Computed values

PBEsol gives the band of the antisymmetric Si-Cl stretch of Cl bonded to Si (the lower in wavenumber of 2 such; one mode per cell) at the reacting site after the step O-H* + SiCl4 → O-SiCl3* + HCl on SiO₂ (amorphous, surface OH: 4.1 nm⁻²) (supercell cross-section 1.5 nm²) (remark: such values missed their lab check in r2SCAN+rVV10; one small patch, and a learned potential made the glass; another conformer than in r2SCAN+rVV10; the product may have lower forms) a ν̃_harm of 582 1/cm.